{"compound": "SiSn", "space_group": "P3m1", "system": "Al_Si (site 2 of 4), 6.25% Al substitution", "method": "PBEsol", "a-axis length [angstrom]": 4.198, "unit-cell parameter c [angstrom]": 14.08, "⟨dNN⟩ (dopant site, 4-fold coordination) [angstrom]": 2.553, "change in average atomic volume [%]": 0.696}